Computed values

Compound & Space group & System & Method & Remark & Result \\
\hline
ZnCdMg2O4 & P4mm, No. 99 & Au at the Zn position (Au_Zn), site fraction 1/4 & vdW-DF & doubtful & total spin magnetic moment of the cell 0.234 μB; largest local spin magnetic moment μ_spin 0.093 μB \\
rock salt calcium monosulfide & Fm-3m, No. 225 & neutral Ca vacancy (V_Ca), calculated in a cell of 32 atoms & RPBE & doubtful: the moment doesn't fit the electron count, so bands are partly filled on this k-mesh & total spin magnetic moment of the cell 1.363 μB; largest local spin magnetic moment μ_spin 0.157 μB \\
MoWS2Se2 & P3m1, No. 156 & Fe at the W position (Fe_W), site fraction 1/4 & PBE+D3(BJ) & - & total spin magnetic moment of the cell 2 μB; largest local spin magnetic moment μ_spin 1.797 μB \\
ferroelectric lithium metatantalate & - & Pd at the Li position (Pd_Li), site fraction 1/8 & PBEsol & - & total spin magnetic moment of the cell 1 μB; largest local spin magnetic moment μ_spin 0.652 μB \\
trilithium arsenide & Fm-3m, No. 225 & neutral As vacancy (V_As), calculated in a cell of 64 atoms & r2SCAN & doubtful & total spin magnetic moment of the cell 0.277 μB; largest local spin magnetic moment μ_spin 0.004 μB \\
ordered CdSe0.75Te0.25 & Pmm2, No. 25 & Al at the Cd position (Al_Cd) (next to 4 Se), dopant: Al, 25% & r2SCAN & doubtful & total spin magnetic moment of the cell 0.303 μB; largest local spin magnetic moment μ_spin 0.077 μB \\
AlBN2 & Cm & neutral Al vacancy (5-fold site), under -0.5% of biaxial strain in the (001) plane (on the ordered crystal's own axes), 32-atom cell & PBE & - & total spin magnetic moment of the cell 1 μB \\
octalithium plumbate & R-3, No. 148 & neutral Li vacancy (V_Li) (3-fold site), calculated in a cell of 30 atoms & vdW-DF-cx & - & total spin magnetic moment of the cell 1 μB; largest local spin magnetic moment μ_spin 0.136 μB \\
Al3AsSb2 & P-4m2 & neutral As vacancy, 24-atom cell & RPBE & doubtful & total spin magnetic moment of the cell 0.327 μB; largest local spin magnetic moment μ_spin 0.070 μB \\
Cd5S2SeTe2 & Cm, No. 8 & Cl at the S position (Cl_S) (site 2 of 2), site fraction 1/6 & r2SCAN+D3(BJ)-ATM & doubtful: the moment doesn't fit the electron count, so bands are partly filled on this k-mesh & total spin magnetic moment of the cell 0.559 μB; largest local spin magnetic moment μ_spin 0.029 μB \\
FeCsS2 & Imm2, No. 44 & neutral O interstitial (O_i), calculated in a cell of 32 atoms & PBE & - & total spin magnetic moment of the cell 0.000 μB; largest local spin magnetic moment μ_spin 2.684 μB \\
cobaltous chloride & C2/m, No. 12 & neutral Co vacancy (V_Co), calculated in a cell of 36 atoms & rVV10 & - & total spin magnetic moment of the cell 4.929 μB; largest local spin magnetic moment μ_spin 2.507 μB \\
InNaSe2 & R-3m, No. 166 & As at the Se position (As_Se), site fraction 1/14 & PBEsol & - & total spin magnetic moment of the cell 1 μB; largest local spin magnetic moment μ_spin 0.133 μB \\
alpha-caesium chloride & - & neutral F interstitial (F_i), calculated in a cell of 32 atoms & PBEsol & - & total spin magnetic moment of the cell 1 μB; largest local spin magnetic moment μ_spin 0.366 μB \\
lutetium orthoaluminate & R3m, No. 160 & Zn at the Lu position (Zn_Lu), site fraction 1/7 & PBE & doubtful & total spin magnetic moment of the cell 1 μB \\
α-lithium aluminium oxide & - & neutral F interstitial (F_i), 28-atom supercell under -0.75% (0001) biaxial strain ({111} of the parent cubic lattice) & r2SCAN+D4 & - & total spin magnetic moment of the cell 1 μB; largest local spin magnetic moment μ_spin 0.460 μB \\